{"compound": "Ta3WB4", "space_group": "Amm2", "method": "DFT (r2SCAN)", "position of the lowest plasmon resonance [eV]": 22.90, "energy width ΔE of the hyperbolic window [eV]": 0.00}
{"compound": "Ir2DySi2", "space_group": "I4/mmm", "method": "DFT (r2SCAN)", "position of the lowest plasmon resonance [eV]": 17.37, "energy width ΔE of the hyperbolic window [eV]": 0.00}